First-principles data

HfSn2S3Se3, sheet
functional: r2SCAN+rVV10
remark: doubtful
CBM depth below vacuum: 5.50 eV

Rb2RhF6 (space group P-3m1), neutral Li interstitial, 27-atom cell, from the pure elements
functional: DFT (PBEsol)
defect formation enthalpy ΔHf: -3.83 eV

Y4Ga2O (space group No. 139), (100) surface, 9.0 Å thin film
functional: DFT (PBEsol)
density of states within about 0.2 eV of the Fermi energy: 0.747 states/eV per atom

MgCu2SnTe4 (space group No. 111), neutral antisite Te on the Sn sublattice (Te(Sn)), periodic cell with 32 atoms
functional: HSE06 hybrid DFT
density of states within about 0.4 eV of the Fermi energy: 0.067 states/eV per atom

Rh2Pd (space group No. 139), (100) surface, 8.1 Å thin film
functional: WC
remark: doubtful: it includes the strain energy of another functional's geometry
surface energy γ: 2.48 J m-2

Sr2TiO3F2 (space group P4/nmm), V substituting for Ti, 25% V
functional: LDA+U
net spin magnetisation per cell: 1 μ_B
largest atomic spin magnetic moment: 0.950 μ_B

Ba4As (space group No. 87), neutral interstitial Ba (Ba(i)), periodic cell with 25 atoms
functional: HSEsol
density of states within about 0.4 eV of the Fermi energy: 0.834 states/eV per atom

Ba3Sr3ZrO8 (space group C2/m)
functional: DFT (PBEsol)
effective mass of electrons: 0.63 mₑ

ZrNb2VN4 (space group No. 44), (100) surface, 5.9 Å thin film
functional: r2SCAN+SOC
remark: doubtful: it includes the strain energy of another functional's geometry
surface energy γ: 2.58 J m-2

InMnI3 (space group No. 12), (110) surface, 8.5 Å thin film
functional: DFT (PBEsol)
remark: not the ground state
CBM depth below vacuum: 4.48 eV

NaLi2CoF6 (space group No. 146), Zn replacing Li (Zn(Li)) (6-fold site), 1 in every 8 substituted
functional: DFT (PBEsol)
cell parameter a: 5.155 angstrom
c-axis lattice parameter: 14.17 angstrom
average distance from the dopant site to its 6 nearest neighbors: 2.065 angstrom
ΔV_atom/V_atom: 0.633 %

MoGaO4 (space group No. 109)
functional: BEEF-vdW
total magnetic moment per atom: 0.17 Bohr magnetons per atom

TaNbWMo (space group No. 99)
functional: MACE-MPA-0 (machine-learned potential)
incompressibility: 276 GPa

TaSnSe2 (space group No. 187)
functional: MACE-MPA-0 (machine-learned potential)
incompressibility: 59 GPa

TaRuCo2 (space group I4/mmm), (100) surface, 9.2 Å film
functional: HSE06 hybrid DFT
density of states within about 0.2 eV of the Fermi energy: 0.633 states/eV per atom

Ge3Se2Te (space group No. 11), (010) surface, 10.1 Å thin film
functional: HSE06 hybrid DFT
ionization potential: 4.88 eV

CdZn4S2Se3 (space group No. 160), (11-20) surface, 4.0 Å thin film
functional: HSE06 hybrid DFT
CBM depth below vacuum: 3.16 eV

Au4CuGa (space group No. 65), (100) surface, 8.3 Å thin film
functional: r2SCAN+rVV10
surface energy γ: 1.29 J m-2

Ba2SrCaTe4 (space group P2/m)
functional: DFT (PBEsol)
calculated max. energy gap near EF: 1.366 eV
calculated highest occupied to lowest unoccupied eigenvalue gap: 1.366 eV

Ti2Mo8Ge3Si3 (space group No. 1), neutral Si-site vacancy (V(Si)) (site 2 of 2), 32-atom supercell, elemental reference states
functional: r2SCAN meta-GGA
defect formation enthalpy ΔHf: 3.21 eV

NiCuAl (space group No. 63), (010) surface, 5.9 Å thin film
functional: DFT (PBEsol)
remark: doubtful
density of states within about 0.2 eV of the Fermi energy: 0.520 states/eV per atom

NaSO2Br (space group P21/m), neutral S-on-Br antisite, 30-atom cell
functional: DFT (PBEsol)
greatest distance moved by any host atom: 0.605 angstrom

LaY4Al5 (space group P4/mmm), (101) surface, 10.6 Å film
functional: r2SCAN meta-GGA
calculated bandgap: 0.00 eV

Sr6RhSb2 (space group No. 189)
functional: PBEsol+DMFT
calculated bandgap: 0.00 eV

Au3GaAl2 (space group No. 11), neutral antisite Ga on the Al sublattice (Ga(Al)) (8-fold site), 24-atom supercell, elemental reference states
functional: r2SCAN meta-GGA
defect formation enthalpy ΔHf: 0.41 eV

Ti3MoCo2Si3 (space group No. 38), (010) surface, 21.5 Å thin film
functional: r2SCAN+rVV10
work function φ: 4.18 eV

Nb8Co (space group No. 139)
functional: r2SCAN meta-GGA
density of states within about 0.4 eV of the Fermi energy: 0.945 states/eV per atom

ZrIn6 (space group Fm-3m)
functional: r2SCAN meta-GGA
cell parameter a: 8.905 angstrom

Bi2Ge3O9 (space group No. 176), Ga replacing Ge (Ga(Ge)), 1 in every 6 substituted
functional: r2SCANh
calculated highest occupied to lowest unoccupied eigenvalue gap: 0.000 eV

Mg2CdS2Se (space group No. 36), (010) surface, 7.1 Å thin film
functional: DFT (PBEsol)
CBM depth below vacuum: 3.77 eV

NiO2 (space group No. 186), freestanding sheet, layer count 1
functional: r2SCAN+D3(BJ)
effective mass of electrons: 0.99 mₑ

CoCu6Al (space group No. 166)
functional: PBEsol+DMFT
maximum PM-phase persistent d-shell moment: 1.314 μ_B
max. instantaneous d moment: 1.696 μ_B
QP mass enhancement: 3.592